DFT-r2SCAN predicts that β-SV3 has a unscreened plasma energy of free electrons of 1.89 eV, a least unscreened plasma energy over polarisations of 1.83 eV, a lowest plasmon of 23.12 eV, a sunlight absorbed by an opaque piece of 37 %, a daylight through a 10 nm film of 15 % and a width of hyperbolic range of 0.00 eV. DFT-r2SCAN predicts that AgRh2Sn4 (R-3m, rhombohedral) has a unscreened plasma energy of free electrons of 5.69 eV, a least unscreened plasma energy over polarisations of 3.38 eV, a lowest plasmon of 14.14 eV, a plasmonic quality −ε1/ε2 at 633 nm of 0.21, a sunlight absorbed by an opaque piece of 38 % and a daylight through a 10 nm film of 30 %. DFT-r2SCAN gives AlCu6Mg5 (Immm, orthorhombic) a unscreened plasma energy of free electrons of 7.39 eV, a least unscreened plasma energy over polarisations of 7.02 eV, a lowest plasmon of 14.09 eV, a plasmonic quality −ε1/ε2 at 633 nm of 0.39, a sunlight absorbed by an opaque piece of 22 % and a daylight through a 10 nm film of 16 %. DFT-r2SCAN predicts that Cu3TiTe2Se2 (Cmm2) has a unscreened plasma energy of free electrons of 2.12 eV, a least unscreened plasma energy over polarisations of 1.28 eV, a lowest plasmon of 16.33 eV, a sunlight absorbed by an opaque piece of 69 %, a daylight through a 10 nm film of 46 % and a width of hyperbolic range of 0.47 eV. DFT-r2SCAN gives InMgPd2 (Cmcm, orthorhombic) a unscreened plasma energy of free electrons of 7.04 eV, a least unscreened plasma energy over polarisations of 6.91 eV, a lowest plasmon of 11.77 eV, a plasmonic quality −ε1/ε2 at 633 nm of 1.9, a sunlight absorbed by an opaque piece of 26 % and a daylight through a 10 nm film of 57 %. DFT-r2SCAN predicts that CaIn (Pm-3m, cubic) has a unscreened plasma energy of free electrons of 6.39 eV, a lowest plasmon of 10.61 eV, a plasmonic quality −ε1/ε2 at 633 nm of 1.0, a sunlight absorbed by an opaque piece of 33 %, a daylight through a 10 nm film of 39 % and a mean interband ε2 from 800 to 2500 nm of 12. DFT-r2SCAN predicts that Al3Ca3Zn8 (Immm, orthorhombic) has a unscreened plasma energy of free electrons of 4.49 eV, a least unscreened plasma energy over polarisations of 3.70 eV, a lowest plasmon of 13.02 eV, a plasmonic quality −ε1/ε2 at 633 nm of 0.56, a sunlight absorbed by an opaque piece of 29 % and a daylight through a 10 nm film of 19 %. DFT-r2SCAN predicts that AsMg2Rh2 (P4/mbm, tetragonal) has a unscreened plasma energy of free electrons of 4.47 eV, a least unscreened plasma energy over polarisations of 4.02 eV, a lowest plasmon of 13.97 eV, a sunlight absorbed by an opaque piece of 45 %, a daylight through a 10 nm film of 28 % and a width of hyperbolic range of 0.00 eV. DFT-r2SCAN predicts that NbPt6Rh5 (Immm, orthorhombic) has a unscreened plasma energy of free electrons of 4.29 eV, a least unscreened plasma energy over polarisations of 3.97 eV, a plasmonic quality −ε1/ε2 at 633 nm of 0.52, a sunlight absorbed by an opaque piece of 24 %, a daylight through a 10 nm film of 11 % and a width of hyperbolic range of 0.00 eV. DFT-r2SCAN predicts that SrNi2P2 (P4/nmm) has a unscreened plasma energy of free electrons of 4.27 eV, a least unscreened plasma energy over polarisations of 2.81 eV, a lowest plasmon of 16.56 eV, a plasmonic quality −ε1/ε2 at 633 nm of 0.46, a sunlight absorbed by an opaque piece of 44 % and a daylight through a 10 nm film of 48 %. DFT-r2SCAN predicts that BaMg2CoGa (P4/mmm) has a unscreened plasma energy of free electrons of 2.09 eV, a least unscreened plasma energy over polarisations of 1.93 eV, a lowest plasmon of 10.95 eV, a sunlight absorbed by an opaque piece of 54 %, a daylight through a 10 nm film of 27 % and a width of hyperbolic range of 0.00 eV. DFT-r2SCAN predicts that Ga8PdZr2 (P4/mmm, tetragonal) has a unscreened plasma energy of free electrons of 4.97 eV, a least unscreened plasma energy over polarisations of 3.39 eV, a lowest plasmon of 14.90 eV, a plasmonic quality −ε1/ε2 at 633 nm of 0.13, a sunlight absorbed by an opaque piece of 34 % and a daylight through a 10 nm film of 20 %.